compound  space group  case  method  remark  result
rhombohedral ordered Sn$_{0.75}$Si$_{0.25}$O$_2$  R$\bar{3}$, no. 148  (0001) biaxial strain, ε$_∥$ = +1%, ε$_⊥$ = 0  optB88-vdW  -  average electron effective mass 0.12 mₑ
wurtzite beryllium sulphide  P6$_3$mc, no. 186  pressurized to 5 GPa  GGA-PBEsol  -  cell volume per atom 13.5 Å^3/atom
TiWO5  Pmc21  +2% biaxial strain in the (001) plane  GGA-PBE  doubtful  reciprocal of the direction-averaged inverse hole effective mass 4.172 mₑ
tetragonal CuO$_6$Pb$_2$W  I4/m, no. 87  uniaxial [001] strain of +2%  GGA-PBEsol  -  cell volume per atom 12.7 Å^3/atom
InAlSb2  P-4m2  +0.8% uniaxial strain along [001]  PBE+D4  -  cell volume per atom 31.9 Å^3/atom
trigonal O$_9$Pb$_3$SnTi$_2$  P$\bar{3}$m1, no. 164  -  SevenNet-l3i5 (machine-learned potential)  -  frequency of the lowest Γ-point optical mode (negative values denote imaginary frequencies) -87.01 cm⁻¹
Ag3As  Pmm2  +2% biaxial strain in the (001) plane, other dimensions held  r²SCAN  -  computed band gap 0.00 eV
RhP4  Immm  -  PET-OMat-S (machine-learned potential)  doubtful: it includes the strain energy of another functional's geometry  heat of formation 0.06 eV/atom
trigonal ordered W$_{0.5}$Mo$_{0.5}$SSe  P3m1, no. 156  uniaxial [11$\bar{2}$0] strain of +1%  DFT-LDA  doubtful  average electron effective mass 0.52 mₑ
tetragonal HfMnO$_6$Sr$_2$  P4/mmm, no. 123  initial structure: P4/mmm  DFT-LDA  not the ground state  net magnetic moment μ 0.30 μB per atom
orthorhombic CeNi$_4$Si  Cmmm, no. 65  biaxially strained by -1.5% in the (001) plane  GGA-PBE  -  a 5.003 Å; b 8.034 Å; unit-cell parameter c 4.077 Å; density ρ 8.166 g cm⁻³; mean distance to the closest neighbouring atom 2.442 Å; shortest center-to-vertex distance in the Ce coordination polyhedron 2.712 Å
rhombohedral Li$_2$OsSe$_6$Ta  R3, no. 146  -  DFT-LDA  doubtful: it includes the strain energy of another functional's geometry  heat of formation -0.51 eV/atom
monoclinic N$_2$NbTi  C2/m, no. 12  uniaxial [100] strain of +1.6%, laterally clamped  DFT-LDA  -  mean distance to the closest neighbouring atom 2.131 Å; shortest center-to-vertex distance in the Ti coordination polyhedron 2.102 Å; longest Ti bond length in the first coordination shell 2.157 Å
monoclinic CoGeNiSi  P2$_1$, no. 4  biaxially strained by -1% in the (100) plane  GGA-PBE  -  a 4.613 Å; b 4.543 Å; unit-cell parameter c 4.539 Å; density ρ 7.625 g cm⁻³; mean distance to the closest neighbouring atom 2.356 Å; shortest center-to-vertex distance in the Ge coordination polyhedron 2.413 Å
CuPt-ordered GaP$_{0.5}$As$_{0.5}$  -  biaxially strained by +0.75% in the (11$\bar{2}$0) plane  PET-OMat-S (machine-learned potential)  -  frequency of the lowest Γ-point optical mode (negative values denote imaginary frequencies) 66.74 cm⁻¹
HgPBr  Cm  -  PBE+D3(BJ)  -  computed band gap 0.00 eV